First-principles data

crystal & system & method & remark & quadrupole coupling C_Q of ⁶⁷Zn [MHz] & field-gradient asymmetry η \\
\hline
InGaZnO₄ in the amorphous state & Zn atom (bonded to 5 O; 3.06 Å from the defect) at an O vacancy holding one H (charge +1; as H on metal; the missing O was bonded to 1 In and 2 Zn; nearest metals Zn at 2.0 Å, In at 2.1 Å, Zn at 2.3 Å, Ga at 2.8 Å and Ga at 3.0 Å) & r2SCAN & such values missed their lab check; a learned potential made the glass; the sign means little, as η is near 1 & 23.8 & 0.98 \\